Computed values

Hg3PClI2 (#6) | PET-MAD-S 1.6 (machine-learned potential) | enthalpy of formation -0.4 eV atom⁻¹
wurtzite BeSe (#186) | r²SCAN+D3(BJ) | enthalpy of formation -0.9 eV atom⁻¹
Zr6Al2GaC3 (#12) | AM05 (remark: doubtful: it includes the strain energy of another functional's geometry) | enthalpy of formation -0.7 eV atom⁻¹
NaAuPbSe2 (#13) | OFR2 | enthalpy of formation -0.6 eV atom⁻¹
A15 Ta3Sn | r²SCAN+D3(BJ)+SOC | enthalpy of formation -0.1 eV atom⁻¹
Co2PbGe2 (#164) | HSE06 | enthalpy of formation 0.4 eV atom⁻¹
Rb3LuBr4Cl2 (#2) | LDA | enthalpy of formation -2.2 eV atom⁻¹
Ba2NiLi (#160) | LDA | enthalpy of formation 0.1 eV atom⁻¹
YAgSe2 (#5) | vdW-DF-cx | enthalpy of formation -1.2 eV atom⁻¹
GaO (P63mc) | PBEsol | enthalpy of formation -1.1 eV atom⁻¹
SrRh2B2 (#70) | OFR2 (remark: doubtful: it includes the strain energy of another functional's geometry) | enthalpy of formation -0.6 eV atom⁻¹
V2InN (#166) | r²SCAN | enthalpy of formation -0.7 eV atom⁻¹